| compound | space group | theory | In 5s electron count per atom (filled states) | indium 5s band centre (filled states only, valence band top at zero) [eV] | In 5p electron count per atom (filled states) | indium 5p band centre (filled states only, valence band top at zero) [eV] | P 3p electron count per atom (filled states) | phosphorus 3p band centre (filled states only, valence band top at zero) [eV] |
|---|---|---|---|---|---|---|---|---|
| In2O(PO4) | P-1 | r²SCAN | 0.7 | -4.56 | 0.8 | -3.79 | 1.0 | -6.14 |